Computed values

Crystal	Symmetry	Theory	Result
Nd3CuGeSe7	P63	r²SCAN+rVV10	⟨q_Bader⟩(Nd) 1.88 e; ⟨q_Bader⟩(Cu) 0.28 e; ⟨q_Bader⟩(Ge) 1.04 e; ⟨q_Bader⟩(Se) -1.00 e
BaNiCuAl5	Imm2	r²SCAN	V_zz(Ba) 9.04 ×10²¹ V/m²; asymmetry parameter of the electric field gradient at Ba 0.49; Ba quadrupolar coupling magnitude 51.6 MHz; Ba NQR frequency ν_NQR (highest line) 26.8 MHz; V_zz(Ni) -1.40 ×10²¹ V/m²; asymmetry parameter of the electric field gradient at Ni 0.54
C12H14CdN4O7S	Cc	r²SCAN+rVV10 shifted to the HSE06 gap	refractive index at 589 nm at 14° to the c axis 1.68; principal refractive index at 589 nm (12° from a) 1.80; n (E ∥ b, λ = 589 nm) 1.88
La2PtO4	I4/mmm	r²SCAN	elastic tensor component C11 321 GPa; elastic tensor component C12 118 GPa; elastic tensor component C13 68.4 GPa; elastic tensor component C33 188 GPa; elastic tensor component C44 38.8 GPa; elastic tensor component C66 86.5 GPa
Na2CrNpO6	P21/c	r²SCAN	absolute value of the spin moment μ_S at the Cr site (SOC included) 1.63 μB; absolute value of the spin moment μ_S at the Np site (SOC included) 1.00 μB; net μ_spin (SOC) 2.94 μB per formula unit
IrAgGa4	Cmmm	r²SCAN	E_f -0.18 eV atom⁻¹
NaVI4	P-1	r²SCAN+U+rVV10	absolute difference between majority- and minority-spin VBM energies 0.08 eV; spin splitting between the conduction band edges 1.46 eV
Lu7Ni2Te2	Imm2	r²SCAN	average QTAIM atomic volume of Lu 19.3 Å^3; average QTAIM atomic volume of Ni 29.8 Å^3; average QTAIM atomic volume of Te 36.4 Å^3
Ag2HfTeO6	Fm-3m	r²SCAN	nearest-neighbour Te–O distance 1.91 angstrom; nearest-neighbour Hf–O distance 2.06 angstrom; nearest-neighbour Ag–O distance 2.81 angstrom
RbTl2NpF8	I-4m2	r²SCAN	average electron effective mass 17.00 m_0
K3Cr(CN)6	P21/c	r²SCAN	300 K effective density of valence-band states N_V 1.3e+21 per cm³; energy separation to the next valence band of the same spin 0.00 eV; energy offset to the valence-band maximum of the other spin channel 1.17 eV
FeCH3PO3·H2O	P21	r²SCAN+rVV10	occupation n_3p per P atom 1.2; DOS-weighted average of E − E_VBM over occupied P 3p states -8.09 eV; occupation n_2p per O atom 5.1; DOS-weighted average of E − E_VBM over occupied O 2p states -6.29 eV
TlIn2PuI6	R3	r²SCAN+rVV10	density of states effective mass for electrons 12 m_0; effective DOS N_c (T = 300 K) 9.9e+20 per cm³; separation between the lowest conduction band and the next one of the same spin 0.00 eV; exchange splitting between the conduction band minima of the two spin channels 1.70 eV; hole effective mass m_h* 1.5 m_0; valence-band density-of-states effective mass 1.1 m_0
Ca3Y2Sb3O14	C2/m	r²SCAN	⟨q_Bader⟩(Ca) 1.62 e; ⟨q_Bader⟩(Y) 2.29 e; ⟨q_Bader⟩(Sb) 3.11 e; ⟨q_Bader⟩(O) -1.34 e
Ta5Fe4Ru	P4/mmm	r²SCAN	μ_0M_s 0.37 T; spin polarization ratio at the Fermi level 62 %
Pu2O2S	P-3m1	r²SCAN	⟨q_Bader⟩(Pu) 2.01 e; ⟨q_Bader⟩(O) -1.34 e; ⟨q_Bader⟩(S) -1.33 e